| formula | system | method | remark | quadrupole coupling C_Q of ¹¹⁵In [MHz] | field-gradient asymmetry η |
|---|---|---|---|---|---|
| a-InGaZnO4 at a low density of 4.75 g/cm³ | In atom (bonded to 5 O; 3.93 Å from the defect) at interstitial H (charge -1; as H on metal; nearest metals Ga at 1.6 Å, In at 2.9 Å, Zn at 2.9 Å, In at 3.1 Å and Zn at 3.1 Å) | r2SCAN | such values missed their lab check, which had only other elements; a learned potential made the glass; the structure isn't a minimum in HSE06; usually not the lowest form at this charge; includes a lasting rearrangement of the glass | -162 | 0.38 |